monoclinic Cd₂SnSe₃S (No. 8) by DFT (PBEsol) → ΔH_f -0.5 eV/atom
SrAg4P2 (R-3m) by r2SCAN+D3(BJ) → ΔH_f -0.3 eV/atom
tetragonal CaMo₂O₄ (No. 141) by DFT (PBEsol) → ΔH_f -2.0 eV/atom
cubic CaSiO3 perovskite (Pm-3m) by DFT (PBEsol) → ΔH_f -3.0 eV/atom [experiment: CaSiO3 (wollastonite, P-1): formation enthalpy -1634.8 kJ/mol, or -3.3887 eV/atom (298 K, calorimetry)]
tetragonal Li₂ZnPbO₄ (No. 121) by WC (remark: doubtful: it includes the strain energy of another functional's geometry) → ΔH_f -1.4 eV/atom
tetragonal KSrHf₂O₆ (No. 123) by SevenNet-0 (machine-learned potential) → ΔH_f -3.0 eV/atom
rhombohedral Pd₃Cu₂AuIn₆ (No. 148) by DFT-LDA → ΔH_f -0.2 eV/atom
orthorhombic Zn₆SeSTe₄ (No. 23) by rVV10 (remark: doubtful: it includes the strain energy of another functional's geometry) → ΔH_f -0.4 eV/atom
InB3N4 (Cm) by DFT (PBEsol) → ΔH_f -0.7 eV/atom
cubic Zr₂MoCu (No. 225) by r2SCAN+rVV10+SOC → ΔH_f -0.1 eV/atom
orthorhombic CoNi₂IrAl₄ (No. 47) by r2SCAN meta-GGA → ΔH_f -0.7 eV/atom
tetragonal TiNb₂Fe₂Pd (No. 107) by HSE06 hybrid DFT → ΔH_f 0.1 eV/atom
rhombohedral Sb₄Se₃ (No. 166) by rMS-RPBEl (remark: doubtful: it includes the strain energy of another functional's geometry) → ΔH_f -0.1 eV/atom
cubic In₃Ga (No. 221) by WC → ΔH_f 0.0 eV/atom
orthorhombic CdGa₂O₄ (cadmium gallate) (No. 74) by r2SCAN+D4 → ΔH_f -1.8 eV/atom [experiment: CdGa2O4 (Fd-3m): formation enthalpy -1355 kJ/mol, or -2.0064 eV/atom (298 K)]
D022 niobium trialuminide (No. 139) by r2SCAN meta-GGA → ΔH_f -0.5 eV/atom
Al2B3P4Sb (R3m) by SevenNet-l3i5 (machine-learned potential) → ΔH_f -0.2 eV/atom
tetragonal Mg₂Rh₂P (No. 127) by TM → ΔH_f -0.6 eV/atom
cubic HfAuZn₂ (No. 225) by r2SCAN meta-GGA → ΔH_f -0.2 eV/atom
Hg3NI3 (Pm) by PET-OMat-S (machine-learned potential) → ΔH_f 0.1 eV/atom
Sr2Al2O5 (C2/m) by RPA@r2SCAN → ΔH_f -3.2 eV/atom
trigonal Ga₅Al₃N₇Sb (No. 156) by r2SCAN meta-GGA → ΔH_f -0.8 eV/atom
rhombohedral Na₂SrPbCl₆ (No. 146) by PET-OMat-S (machine-learned potential) → ΔH_f -2.0 eV/atom
orthorhombic PbGe₇ (No. 25) by DFT (PBEsol) → ΔH_f 0.1 eV/atom